RPBE predicts that Ge substituting for Al at the (101)[010] symmetric tilt grain boundary in θ-CuAl2 (one solute atom per 0.92 nm²) (remark: not checked against measurements; a lower structure of the clean boundary exists) has a segregation energy from a substitutional site in bulk CuAl2 (negative if bound) (most stable site) of -0.01 eV.